At the r2SCAN level, Ru7 Sc4 Si6 in Im$\bar{3}$m shows a Ru–Si nearest-neighbor distance of 2.49 Å and a Sc–Ru nearest-neighbor distance of 2.82 Å.
According to r2SCAN, Al7 Ca2 Cu2 Y1 in R$\bar{3}$m has a hyperbolic bandwidth of 0.00 eV and an absorptive part ε$_2$ of the interband dielectric function averaged from 800 to 2500 nm of 40.
According to r2SCAN, Zr6InSb2 in P-62m has a mean Zr Bader volume of 19.0 Å^3, a mean In Bader volume of 27.9 Å^3 and a mean Sb Bader volume of 32.2 Å^3.
At the r2SCAN level, Ag1 Al3 Mg1 in P2$_1$/m (remark: metallic, and in good metals electrons carry most of the heat) shows a K/G of 2.21, a longitudinal sound velocity of 5.45 km/s, a shear sound velocity of 2.90 km/s, an average sound velocity of 3.24 km/s, a Debye temperature of 368 K and a lower limit of lattice thermal conductivity of 0.91 W/mK.
According to r2SCAN+U, F6 Mn2 Sr1 in C2/m has a second-order elastic constant C$_{46}$ of 6.5 GPa.
At the r2SCAN level, Co3 Se2 Te2 in C2/m shows a Co–Se nearest-neighbor distance of 2.35 Å and a Co–Te nearest-neighbor distance of 2.61 Å.
According to r2SCAN+rVV10, Li1 Na3 Pu2 Te6 in C2/m has an absolute value of the spin moment μ$_S$ at the Pu site (SOC included) of 4.30 Bohr magnetons.
At the r2SCAN level, Co1 Ni5 Zn4 in P4/mmm shows an E$_{form}$ of -0.18 eV atom⁻¹.
At the r2SCAN level, Ni4 Sn4 Sr3 in I$\bar{4}$3m shows a nickel 3d occupation number per atom of 8.9, a normalized first moment of the occupied Ni 3d projected density of states about E$_F$ of -1.99 eV, a tin 5s occupation number per atom of 1.6, a normalized first moment of the occupied Sn 5s projected density of states about E$_F$ of -7.71 eV, a tin 5p occupation number per atom of 3.4 and a normalized first moment of the occupied Sn 5p projected density of states about E$_F$ of -2.56 eV.
At the r2SCAN shifted to the HSE06 gap level, rock-salt ScN shows a direct optical absorption coefficient α at λ = 589 nm of 10 per μm and an ideal PCE at 0.5 μm absorber thickness (direct transitions only) of 7.9 %.
At the r2SCAN level, Cu3 Ir1 La2 Sn4 in P$\bar{4}$m2 shows a mass per unit volume of 8.70 g/cc.
At the r2SCAN level, Fe3Si in Immm shows a ρλ product along the least favorable axis of 11.0 ×10⁻¹⁶ Ω m² and a charge-current spin polarization P$_j$ of 58 %.
According to r2SCAN, Ca3 Pd1 Zn8 in R$\bar{3}$m has an E$_{form}$ of -0.37 eV atom⁻¹.
According to r2SCAN, In7 Sc3 in C2/m has an average Bader charge of Sc of 1.36 e and an average Bader charge of In of -0.58 e.
According to r2SCAN+rVV10, rock-salt NdTe has an intensity reflection coefficient at 450 nm of 13 %, an intensity reflection coefficient at 550 nm of 15 %, an intensity reflection coefficient at 633 nm of 39 % and an intensity reflection coefficient at 650 nm of 48 %.
According to r2SCAN, Rh1 S4 Ti2 in C2/m has a volume-normalised absorption cross-section of a small spherical particle in water over 400–700 nm of 20 μm²/μm³ and a volume-normalised absorption cross-section of a small spherical particle in water over 700–1350 nm of 7.1 μm²/μm³.